According to DFT (r2SCAN), Mo1 Pd7 (space group P4/mmm, #123) (remark: the magnetic order is undecided) has a total magnetic moment per atom of 0.00 Bohr magnetons per atom.
According to DFT (r2SCAN), Al3 As1 Se3 (space group Cm, #8) has a r2SCAN-BTE phonon thermal conductivity at 300 K, maximised over all directions of 17.23 W/m·K.
According to r²SCAN+U with the gap of VASP's G0W0@r²SCAN, with independent particles, orthorhombic nickel arsenate (gap: G0W0, wavelength: 248, period: 100, width: 30, height: 150) has a film RI at 248 nm of 2.56 and a film extinction coefficient at 248 nm of 0.33.
At the r²SCAN+rVV10 level, the (001) surface of AgHg2InTe4 (space group I-42m) shows an E<sub>vac</sub> − E<sub>VBM</sub> of 5.27 eV.
At the isotropic Eliashberg theory in r²SCAN level, Ni2 Sn1 Tm2 (space group P4/mbm, #127) shows a superconducting T<sub>c</sub> within the isotropic approximation to Eliashberg theory of 0.2 K.
According to DFT (r2SCAN), Ca1 Ni5 Si2 (space group Immm, #71) has a volume per atom of 13.2 Å3/atom.
According to r²SCAN+U with independent particles and r²SCAN+U's gap, where absorption reaches 1 per μm, As2 Cu1 O8 Zn2 (space group P-1, #2) has a photon energy at α = 1 × 10⁴ cm⁻¹ of 2.48 eV.
According to DFT (r2SCAN), Ca2 In1 O6 Ta1 (space group R3, #146) has a volumetric mass density of 6.12 g cm⁻³, a decomposition energy (negative if stable) of 22 meV per atom and an atomization energy per atom of 6.12 eV atom⁻¹.
According to DFT (r2SCAN), CaHfN2 (space group R-3m) has a total magnetic moment per atom of 0.00 Bohr magnetons per atom.
According to DFT (r2SCAN), LiMg6Rh2 (space group P42/mnm) has a volumetric mass density of 3.87 g cm⁻³, a decomposition energy (negative if stable) of 19 meV per atom, an atomization energy per atom of 2.83 eV atom⁻¹ and a N(E<sub>F</sub>) of 0.38 per eV per atom.
According to isotropic Eliashberg theory in r²SCAN, N3 Sc2 Ti1 (space group Immm, #71) (spin-orbit: if heavy) has a superconducting T<sub>c</sub> within the isotropic approximation to Eliashberg theory of 0.7 K.
At the DFT (r2SCAN) level, Fe7 Ti1 (space group Pmmm, #47) shows an E<sub>f</sub> of -0.05 eV atom⁻¹.